Computed values

According to transition-state theory on r2SCAN+rVV10, the reaction MeSH → SMe* + H* (by S-H scission, opening one of the surface's Si-O bonds; MeSH = methanethiol) on methylated amorphous SiO₂ with 2.8 Si-CH₃/nm² and 1.4 OH/nm² (model of SiOCH) (10 Pa gas pressure, 1.45 nm² cell) (remark: this method missed its lab check on sticking probabilities; one patch of a glass that a learned potential made; the product can fall back, so it assumes a further step that takes 1 s; the slab may have a lower form) has a log10(r_net / s⁻¹) per site at 150 °C, competing reactions neglected of -11.4, a log10(r_net / s⁻¹) per site at 250 °C, competing reactions neglected of -11.6, a log10(r_net / s⁻¹) per site at 350 °C, competing reactions neglected of -11.8 and a log10(r_net / s⁻¹) per site at 450 °C, competing reactions neglected of -12.0.